First-principles data

Sn5MgO6 (space group P4mm) | rev-vdW-DF2 | CBM effective mass: 0.40 mₑ
paraelectric CDP, +0.75% (001) biaxial strain | DFT (PBE) | CBM effective mass: 0.48 mₑ
ordered WSe1.5S0.5, two-dimensional (2D) nanosheet, -1% in-plane biaxial strain | PET-OMAD-S (machine-learned potential) | total energy per atom referenced to zero strain: 3.301 meV atom⁻¹ | avg. in-plane σ_2D (tension > 0): -1.767 N/m
TiNb2TaC4 (space group P2/m) | MACE-MPA-0 (machine-learned potential) | V/N: 11.0 Å^3/atom